Simulation summary

r2SCAN gives a (001)-oriented surface of orthorhombic Hf6Fe5Co (Immm, #71) (slab thickness = 19.8 Å) a magnetization M of 0.3 μB/atom.
LDA+U predicts that tetragonal EuHCl (P4/nmm, #129) has a magnetization M of 2.3 μB/atom.
rVV10 predicts that triclinic MnSnSe4 (P-1, #2) (remark: doubtful: it relaxed to a cell whose proportions differ from the given one's by over 8%) has a magnetization M of 0.5 μB/atom.
PBEsol predicts that the (110) surface of Ho2PdZn (P4/mmm) (5.0 Å film) has a magnetization M of 1.8 μB/atom.
PBEsol+SOC gives AuCrTe2 (R-3m) a magnetization M of 0.8 μB/atom.
HISS predicts that trigonal Co2NiAl3 (P3m1, #156) has a magnetization M of 0.6 μB/atom.
r2SCAN gives a (100)-oriented surface of tetragonal Ba2CrO3F (P4/nmm, #129) (slab thickness = 5.9 Å) a magnetization M of 0.4 μB/atom.
HSEsol predicts that orthorhombic V2Ni3 (Cmcm, #63) has a magnetization M of 0.7 μB/atom.